Calculated properties

FrSrF₃ (Pm-3m) was studied in DFT-PBEsol, where its mean electronic relative permittivity equals 2.421, its long-wavelength refractive index (mean over directions) equals 1.556 and its birefringence (extraordinary less ordinary index) equals 0.000.
NbTiGeSi₃ (C2) was studied in DFT-r2SCAN, where its resistivity at 300 K equals 13 μΩ cm.
Within DFT-PBEsol, RuAu (P-3m1) is found to have a bulk modulus of 222 GPa.
CaZrF6 (Cmme) was studied in DFT-r2SCAN, where its static dielectric constant equals 11.